Simulation summary

wurtzite InN (space group P63mc), Zr on In's site, with the pure elements as reservoirs by HSE06 (remark: an unsure finite-size correction; a hybrid suits this metal reservoir poorly; not checked against measurements) => formation energy for EF in the middle of the band gap -4.97 eV, favored charge state for the Fermi level at the gap center 1 e, defect formation energy of the +1 charge state for EF at the valence band edge -5.31 eV
surface reaction Al(C2H5)2(ads) + RhCl3(ads) → Al(C2H5)2Cl(ads) + RhCl2(ads) on Al/Rh-terminated RhAl(110) by r2SCAN+rVV10//rev-vdW-DF2 (remark: this method puts whole depositions too far uphill) => reaction energy at infinite separation of the adsorbed species -0.88 eV
the aqueous reaction H2O + SiF(OH)2(SiH3) → SiF(OH)3 + SiH4, undissociated molecules at 1 mol/L in pure water, no explicit solvent by ωB97M-V/SMD//B3LYP-D4 (remark: checked against only a few measurements) => free energy of reaction ΔGr (T = 25 °C) -128.0 kJ/mol, electronic energy of reaction -111.8 kJ/mol
fcc Ir(111)–fcc Ir(111) contact with a bcc Ta(110) interlayer 2 monolayers thick, listed from the bottom up, matched at 6:5:6 surface cells, strained by up to 0.9%, each crystal's close-packed rows turned from the last one's by 19° then 19°, the two leads twinned by RPBE (remark: the same calculation in r2SCAN missed its lab check; an idealized interface) => work of adhesion Wad at the Ta/upper Ir interface 4.97 J/m^2